Calculated properties

crystal  space group  case  functional  formation energy of interstitial H⁺ with the Fermi level at the valence band maximum [eV]
Bi<sub>2</sub>TlCs<sub>3</sub>  #72  H<sub>i</sub> defect  r2SCAN+rVV10, against HSE06's band edges  0.71